Calculated properties

* reaction Ir(acac)* → Ir(CH3C(O)CHC(CH2)O)* + H* on Si-terminated IrSi(011) (axes b < a < c), acac: acetylacetonate: harmonic transition-state theory on optB88-vdW//rev-vdW-DF2 (remark: the same calculation in rev-vdW-DF2 missed its lab check on barriers) log10(k_1/s⁻¹), forward step, T = 200 °C 5.8, log10(k_1/s⁻¹), forward step, T = 300 °C 6.8, log10(k_1/s⁻¹), forward step, T = 400 °C 7.6, log10 of the reverse reaction rate per site in s⁻¹ at unit coverages and 300 °C 8.5
* CH₃CHCH_ads → CH₃CCH_ads + H_ads on aluminum-terminated Al₃Ta(110): harmonic transition-state theory on rev-vdW-DF2 (remark: this method missed its lab check on barriers) log10(k_1/s⁻¹), forward step, T = 200 °C 2.3, log10(k_1/s⁻¹), forward step, T = 300 °C 4.0, log10(k_1/s⁻¹), forward step, T = 400 °C 5.2, log10 of the reverse reaction rate per site in s⁻¹ at unit coverages and 300 °C 8.7
* CH₃C(O)CHC(CH₂)O + O → CH₂C(O)CHC(CH₂)O + OH reaction with all species adsorbed on Mo(111): harmonic transition-state theory on r²SCAN+rVV10//rev-vdW-DF2 (remark: the same calculation in rev-vdW-DF2 missed its lab check on barriers) 200 °C forward rate constant per site at unit coverages, log10(k/s⁻¹) 6.2, 300 °C forward rate constant per site at unit coverages, log10(k/s⁻¹) 7.3, 400 °C forward rate constant per site at unit coverages, log10(k/s⁻¹) 8.0, log10 of the reverse reaction rate per site in s⁻¹ at unit coverages and 300 °C 8.4
* dissociation of Si(CH₃)₃(OC(CF₃)(CHC(CF₃)(O)))* into Si(CH₃)₂(OC(CF₃)(CHC(CF₃)(O)))* and CH₃* on Ru(0001): harmonic transition-state theory on optB88-vdW//rev-vdW-DF2 (remark: the same calculation in rev-vdW-DF2 missed its lab check on barriers) log10(k_1/s⁻¹), forward step, T = 200 °C 2.6, log10(k_1/s⁻¹), forward step, T = 300 °C 4.3, log10(k_1/s⁻¹), forward step, T = 400 °C 5.5, log10 of the reverse reaction rate per site in s⁻¹ at unit coverages and 300 °C 1.2, log10 of the probability of reaction per surface impingement from the gas at 300 °C 0.0
* CH₃CH(ads) → CH₃C(ads) + H(ads) on hexagonal MoSi₂(101̄1) (Si termination): harmonic transition-state theory on rev-vdW-DF2 (remark: this method missed its lab check on barriers) log10(k_1/s⁻¹), forward step, T = 200 °C 5.7, log10(k_1/s⁻¹), forward step, T = 300 °C 7.0, log10(k_1/s⁻¹), forward step, T = 400 °C 7.9, log10 of the reverse reaction rate per site in s⁻¹ at unit coverages and 300 °C 7.8
* SiCl₂I* -> SiClI* + Cl* on PtSi(011) with Si termination, in the b < a < c setting: harmonic transition-state theory on r²SCAN+rVV10//rev-vdW-DF2 (remark: the same calculation in rev-vdW-DF2 missed its lab check on barriers) log10(k_1/s⁻¹), forward step, T = 200 °C 7.9, log10(k_1/s⁻¹), forward step, T = 300 °C 8.7, log10(k_1/s⁻¹), forward step, T = 400 °C 9.3, log10 of the reverse reaction rate per site in s⁻¹ at unit coverages and 300 °C 5.2
* W(CO)₅* → W(CO)₄* + CO* on W(110): harmonic transition-state theory on rev-vdW-DF2 (remark: this method missed its lab check on barriers) log10(k_1/s⁻¹), forward step, T = 200 °C 10.4, log10(k_1/s⁻¹), forward step, T = 300 °C 10.8, log10(k_1/s⁻¹), forward step, T = 400 °C 11.0, log10 of the reverse reaction rate per site in s⁻¹ at unit coverages and 300 °C 10.1
* CH₃O_ads → HCHO_ads + H_ads on silicon-terminated CoSi₂(111): harmonic transition-state theory on rev-vdW-DF2 (remark: this method missed its lab check on barriers) log10(k_1/s⁻¹), forward step, T = 200 °C 1.0, log10(k_1/s⁻¹), forward step, T = 300 °C 2.9, log10(k_1/s⁻¹), forward step, T = 400 °C 4.2, log10 of the reverse reaction rate per site in s⁻¹ at unit coverages and 300 °C 7.4
* the reaction ScI3* + Al* → ScI2* + AlI* on Al/Sc-terminated Al3Sc(111): harmonic transition-state theory on RPBE//rev-vdW-DF2 200 °C forward rate constant per site at unit coverages, log10(k/s⁻¹) 5.5, 300 °C forward rate constant per site at unit coverages, log10(k/s⁻¹) 6.7, 400 °C forward rate constant per site at unit coverages, log10(k/s⁻¹) 7.5, log10 of the reverse reaction rate per site in s⁻¹ at unit coverages and 300 °C 11.2
* the reaction CCN* → C2* + N* on Si-terminated C54-TiSi2(111): harmonic transition-state theory on optB88-vdW//rev-vdW-DF2 (remark: the same calculation in rev-vdW-DF2 missed its lab check on barriers; the surface itself rearranges; a much lower path may exist) log10(k_1/s⁻¹), forward step, T = 200 °C 0.4, log10(k_1/s⁻¹), forward step, T = 300 °C 2.7, log10(k_1/s⁻¹), forward step, T = 400 °C 4.3, log10 of the reverse reaction rate per site in s⁻¹ at unit coverages and 300 °C 0.0
* reaction Rh(Me-amd)(CO)2* + O* → Rh(Me-amd)(CO)* + CO2* on Rh(111), Me-amd: N,N'-dimethylacetamidinate: harmonic transition-state theory on RPBE//rev-vdW-DF2 (remark: the saddle is only one stage's, and another may be higher; DFT didn't follow the whole path) 200 °C forward rate constant per site at unit coverages, log10(k/s⁻¹) -1.6, 300 °C forward rate constant per site at unit coverages, log10(k/s⁻¹) 1.1, 400 °C forward rate constant per site at unit coverages, log10(k/s⁻¹) 3.0, log10 of the reverse reaction rate per site in s⁻¹ at unit coverages and 300 °C -2.7
* AlCl₂* → AlCl* + Cl* on Ir(111): harmonic transition-state theory on RPBE//rev-vdW-DF2 log10(k_1/s⁻¹), forward step, T = 200 °C 8.7, log10(k_1/s⁻¹), forward step, T = 300 °C 9.4, log10(k_1/s⁻¹), forward step, T = 400 °C 9.9, log10 of the reverse reaction rate per site in s⁻¹ at unit coverages and 300 °C 11.0
* the reaction MeCpH* → (MeCp)* + H* on Sc/Si-terminated ScSi(010) (axes c < a < b), MeCpH: 1-methylcyclopentadiene: harmonic transition-state theory on RPBE//rev-vdW-DF2 log10(k_1/s⁻¹), forward step, T = 200 °C 11.3, log10(k_1/s⁻¹), forward step, T = 300 °C 11.7, log10(k_1/s⁻¹), forward step, T = 400 °C 11.9, log10 of the reverse reaction rate per site in s⁻¹ at unit coverages and 300 °C 0.8, log10 of the probability of reaction per surface impingement from the gas at 300 °C -4.4
* CH₃C(CH)NC(CH₃)NC(CH₂)CH₂* → CH₃C(C)NC(CH₃)NC(CH₂)CH₂* + H* on Cu(111): harmonic transition-state theory on RPBE//rev-vdW-DF2 log10(k_1/s⁻¹), forward step, T = 200 °C -6.4, log10(k_1/s⁻¹), forward step, T = 300 °C -3.0, log10(k_1/s⁻¹), forward step, T = 400 °C -0.5, log10 of the reverse reaction rate per site in s⁻¹ at unit coverages and 300 °C 6.7
* reaction AlH3(N(CH3)3)* → AlH2(N(CH3)3)* + H* on Al-terminated θ-CuAl2(001) precovered with 1.1 dmap per nm², 1.83 nm² cell, dmap: 1-dimethylamino-2-propoxide: harmonic transition-state theory on r²SCAN+rVV10//rev-vdW-DF2 (remark: the same calculation in rev-vdW-DF2 missed its lab check on clean surfaces' barriers; the surface itself rearranges; may be too fast, as any rise to the separated fragments isn't counted) log10(k_1/s⁻¹), forward step, T = 200 °C 6.0, log10(k_1/s⁻¹), forward step, T = 300 °C 7.4, log10(k_1/s⁻¹), forward step, T = 400 °C 8.3, log₁₀ of the reaction probability per gas-surface collision at 300 °C, without blocking by the layer 0.0
* the reaction Al(N(CH3)2)2(acac)* → Al(N(CH3)2)2* + acac* on Al/Rh-terminated RhAl(110), acac: acetylacetonate: harmonic transition-state theory on rev-vdW-DF2 (remark: this method missed its lab check on barriers; the saddle has no imaginary mode on a rigid slab; the barrier may be too low, as DFT didn't follow the whole path; a much lower path may exist) log10(k_1/s⁻¹), forward step, T = 200 °C 0.4, log10(k_1/s⁻¹), forward step, T = 300 °C 2.9, log10(k_1/s⁻¹), forward step, T = 400 °C 4.7, log10 of the reverse reaction rate per site in s⁻¹ at unit coverages and 300 °C 5.0, log10 of the probability of reaction per surface impingement from the gas at 300 °C -0.2